First-principles data

| Crystal | Case | Theory | Remark | Electronic energy of the third intermediate relative to the separated reactants (adduct) [kJ/mol] | Electronic energy of the fourth transition state relative to the separated reactants (Si-N breaks) [kJ/mol] | Electronic energy of the product complex relative to the separated reactants [kJ/mol] |
|---|---|---|---|---|---|---|
| aqueous cleavage of the Si-N bond of Si(OSi(OH)3)(OH)2-NHSiH3 (a cluster model of nitride with silica on it) by F⁻ with NH4⁺ | 3 more waters included explicitly, 1 mol dm⁻³ etchant with its components already associated, proceeds associatively | ωB97M-V/SMD//B3LYP-D4 | this method missed its lab check | -59.5 | -58.5 | -95.6 |